First-principles data

tetragonal ordered Ta₀.₅Nb₀.₅C (No. 123); PBE; density of states within about 0.2 eV of the Fermi level 0.329 states/eV per atom; mean Fermi velocity 8.637 10⁵ m/s
orthorhombic TiMo (No. 65), (100)-oriented surface, 7.9 Å film; PBE; density of states within about 0.2 eV of the Fermi level 1.243 states/eV per atom